1. MnPd$_{7}$Sb$_{2}$ (I4/mmm): r²SCAN mean imaginary dielectric constant ε₂ due to interband transitions at wavelengths of 800 to 2500 nm 30
2. Ti$_{2}$IrSe$_{6}$ (C2/m): r2SCAN+rVV10 mean imaginary dielectric constant ε₂ due to interband transitions at wavelengths of 800 to 2500 nm 10
3. CaSc$_{4}$Zn$_{5}$ (P4/mmm): r²SCAN mean imaginary dielectric constant ε₂ due to interband transitions at wavelengths of 800 to 2500 nm 18
4. Sr$_{7}$Sb$_{3}$O$_{2}$ (I4/mmm): r2SCAN+rVV10 mean imaginary dielectric constant ε₂ due to interband transitions at wavelengths of 800 to 2500 nm 6.2